First-principles data

TaMoIrRh (Pmmm) by rev-vdW-DF2 (remark: doubtful) → mean Fermi velocity ⟨vF⟩ 5.517 10⁵ m/s
AuInSTe (R3m) by DFT-r2SCAN (remark: doubtful) → mean Fermi velocity ⟨vF⟩ 3.951 10⁵ m/s
Nb3In (P4/mmm) by r2SCAN+SOC (remark: doubtful) → mean Fermi velocity ⟨vF⟩ 3.211 10⁵ m/s
AsS (arsenic monosulfide) (P63/mmc), P = 4.5 GPa by TASK (remark: doubtful) → mean Fermi velocity ⟨vF⟩ 10.52 10⁵ m/s